r2SCAN on HSE06 geometries gives Ca on Zr's site next to F on O's site in monoclinic ZrO2 (P21/c) (charge 0, spin 1/2, on the O site with 3 Zr at a mean 2.09 Å, about C1 symmetry, nucleus: Zr with 7 O at 2.05 to 2.30 Å, 4.03 Å from the atom with the most spin) (remark: this charge is never the stable one; the isotropic part lacks core polarization; in a test radical the isotropic part was over 25% off the all-electron value) a ⁹¹Zr dipolar hyperfine term T (A∥ = a_iso + 2T) of -4.28 MHz.